MgZn2-type PuOs2 / r2SCAN / resistivity times mean free path along worst axis 17.2 ×10⁻¹⁶ Ω m² / spin polarisation of current -45 %
SrCaCu2Ga2 (P-3m1) / r2SCAN / resistivity times mean free path along worst axis 22.1 ×10⁻¹⁶ Ω m²
trigonal Ba3Mn2WO9 (P-3m1) / r2SCAN+U / resistivity times mean free path along worst axis 723 ×10⁻¹⁶ Ω m² / spin polarisation of current 100 %
tetragonal HfZr2Au (P4/mmm) / r2SCAN / resistivity times mean free path along worst axis 25.1 ×10⁻¹⁶ Ω m²